{"formula": "SrGeSeO6", "sg": "P-31c", "xc": "r²SCAN", "ΔE(VB1–VB2) [eV]": 0.00}
{"formula": "NaSr2AlP3", "sg": "C2/m", "xc": "r²SCAN", "ΔE(VB1–VB2) [eV]": 0.17}
{"formula": "C26H31NO3", "sg": "P1", "xc": "r2SCAN+rVV10", "ΔE(VB1–VB2) [eV]": 0.22}
{"formula": "K5NaO2Cl2", "sg": "Amm2", "xc": "r2SCAN+rVV10", "ΔE(VB1–VB2) [eV]": 0.00}
{"formula": "NaMgBr2Cl", "sg": "Cmcm", "xc": "r²SCAN", "ΔE(VB1–VB2) [eV]": 0.11}
{"formula": "LiBr3", "sg": "R-3m", "xc": "r2SCAN+rVV10", "ΔE(VB1–VB2) [eV]": 0.00}
{"formula": "silver aluminate", "sg": "I-42d", "xc": "r²SCAN", "ΔE(VB1–VB2) [eV]": 0.08}
{"formula": "BiAlGeO5", "sg": "C2/c", "xc": "r²SCAN", "ΔE(VB1–VB2) [eV]": 0.26}
{"formula": "Li2GeSeS2", "sg": "Cmc21", "xc": "r²SCAN", "ΔE(VB1–VB2) [eV]": 0.11}
{"formula": "Ac(OH)3", "sg": "P63/m", "xc": "r²SCAN", "ΔE(VB1–VB2) [eV]": 0.47}
{"formula": "Mg3Ta2O8", "sg": "Cmce", "xc": "r²SCAN", "ΔE(VB1–VB2) [eV]": 0.00}
{"formula": "CsRb2AsF6", "sg": "P21/c", "xc": "r²SCAN", "ΔE(VB1–VB2) [eV]": 0.00}
{"formula": "KMoSbO5", "sg": "P21/c", "xc": "r²SCAN", "ΔE(VB1–VB2) [eV]": 0.00}
{"formula": "Fr3LuF6", "sg": "I4/m", "xc": "r²SCAN", "ΔE(VB1–VB2) [eV]": 0.00}
{"formula": "Ti2Pd2InSb", "sg": "I-42d", "xc": "r²SCAN", "ΔE(VB1–VB2) [eV]": 0.00}
{"formula": "silver fluoride", "sg": "P63/mmc", "xc": "r²SCAN", "ΔE(VB1–VB2) [eV]": 0.02}
{"formula": "BaBi2Ta2O9", "sg": "I4/mmm", "xc": "r²SCAN", "ΔE(VB1–VB2) [eV]": 0.00}
{"formula": "Sr2Cu2TeSF2", "sg": "P4mm", "xc": "r²SCAN", "ΔE(VB1–VB2) [eV]": 0.00}
{"formula": "C15H10BrClO2S", "sg": "P-1", "xc": "r2SCAN+rVV10", "ΔE(VB1–VB2) [eV]": 0.00}
{"formula": "Mo3S7Cl4", "sg": "P21/c", "xc": "r2SCAN+rVV10", "ΔE(VB1–VB2) [eV]": 0.00}
{"formula": "Na2In3GaBr6", "sg": "C2/m", "xc": "r2SCAN+rVV10", "ΔE(VB1–VB2) [eV]": 0.72}
{"formula": "PmBr2F", "sg": "R3m", "xc": "r2SCAN+rVV10", "ΔE(VB1–VB2) [eV]": 0.14}
{"formula": "Ba3SnS4", "sg": "Pm-3m", "xc": "r2SCAN+rVV10", "ΔE(VB1–VB2) [eV]": 1.49}
{"formula": "CsLi2Sb", "sg": "Pmmn", "xc": "r2SCAN+rVV10", "ΔE(VB1–VB2) [eV]": 0.23}